Simulation summary

r2SCAN+rVV10 gives rhombohedral Cs3Hf12N16 in R-3m a surface energy weighted by Wulff facet area fractions of 0.88 J m-2, a Wulff area ratio A_{hkl}/A_total for the dominant form of 57 %, a Wulff shape flatness of 3.87, a Wulff shape elongation of 1, a sphericity Ψ of the equilibrium particle shape of 0.68 and a 5 nm particle formation energy of -1.599 eV/atom.